First-principles data

According to r2SCAN, the (110) surface of V5C2 (C2/c) has a surface energy per unit area of 3.2 J/m².
At the r2SCAN level, the (121) surface of Co3Fe8TiHo (Imm2) shows a surface energy per unit area of 2.3 J/m².
At the r2SCAN level, the (10-1) surface of GaSbO4 (P2_1/c) shows a surface energy per unit area of 1.3 J/m².
According to r2SCAN, the (111) surface of Al5RhPa (P4/mmm) has a surface energy per unit area of 1.8 J/m².